DFT results

InBO2 (R3); r2SCAN; mass per unit volume 4.30 g/cm³; E<sub>hull</sub> (compound itself excluded from the hull) 119 meV per atom; E<sub>coh</sub> 5.46 eV atom⁻¹
tetragonal KAuH<sub>2</sub> (potassium gold hydride) (I4/mcm); r2SCAN+rVV10; mass per unit volume 6.08 g/cm³; E<sub>hull</sub> (compound itself excluded from the hull) -42 meV per atom; E<sub>coh</sub> 2.64 eV atom⁻¹